Calculated properties

LDA predicts that Be<sub>2</sub>Hg<sub>2</sub>ZnS<sub>5</sub> (space group No. 119) (-3.6% uniaxial strain parallel to [110]) has a volume per atom of 18.5 Å^3/atom.

PET-MAD-S 1.6+D3(BJ) (machine-learned potential) predicts that epsilon-indium monoselenide (-2% uniaxial strain parallel to [0001]) has a strain energy E<sub>s</sub> of 1.352 meV/atom and a uniaxial stress σ (positive in tension) of -0.769 GPa.